We ran r²SCAN on Ba<sub>2</sub>Mg<sub>2</sub>CuP<sub>3</sub> (#194) and found that its electron effective mass is 0.87 m_e.
When CsSbH<sub>2</sub>Cl<sub>8</sub> (#2) is calculated with r2SCAN+rVV10, the bulk over shear modulus is 1.71, the longitudinal sound speed is 2.63 km/s, the transverse sound speed is 1.51 km/s, the mean sound speed is 1.67 km/s, the Debye temperature is 169 K and the minimum lattice thermal conductivity is 0.36 W/(m K).